DFT results

Crystal; System; Theory; Remark; Result
homonuclear pair of neutral sodium atoms in isolation; lowest electronic state found, head-on collision, vs. center-of-mass energy; scalar-relativistic Hartree-Fock; not checked against measurements; "minimum approach distance at an energy of 1 eV 2.149 Å; minimum approach distance at an energy of 3 eV 1.675 Å; minimum approach distance at an energy of 10 eV 1.290 Å; minimum approach distance at an energy of 30 eV 1.035 Å; minimum approach distance at an energy of 100 eV 0.788 Å; minimum approach distance at an energy of 300 eV 0.517 Å"
single gas-phase pair of neutral N and Zn atoms; lowest electronic state found, head-on collision, vs. center-of-mass energy; scalar-relativistic CCSD(T); "not checked against measurements; less sure, as one determinant describes the pair poorly"; "minimum approach distance at an energy of 1 eV 1.636 Å; minimum approach distance at an energy of 3 eV 1.437 Å"
single gas-phase pair of neutral Ag and Cd atoms; lowest electronic state found, head-on collision, vs. center-of-mass energy; scalar-relativistic Hartree-Fock; not checked against measurements; "minimum approach distance at an energy of 1 eV 2.297 Å; minimum approach distance at an energy of 3 eV 2.061 Å; minimum approach distance at an energy of 10 eV 1.782 Å; minimum approach distance at an energy of 30 eV 1.522 Å; minimum approach distance at an energy of 100 eV 1.231 Å; minimum approach distance at an energy of 300 eV 0.964 Å"
homonuclear pair of neutral tin atoms in isolation; lowest electronic state found, head-on collision, vs. center-of-mass energy; scalar-relativistic Hartree-Fock; not checked against measurements; "minimum approach distance at an energy of 1 eV 2.224 Å; minimum approach distance at an energy of 3 eV 2.074 Å; minimum approach distance at an energy of 10 eV 1.811 Å; minimum approach distance at an energy of 30 eV 1.533 Å; minimum approach distance at an energy of 100 eV 1.243 Å; minimum approach distance at an energy of 300 eV 0.997 Å"